First-principles data

crystal & space group & method & E$_f$ [eV atom⁻¹] \\
\hline
Ir$_2$RuW & No. 63 & OFR2 & -0.34 \\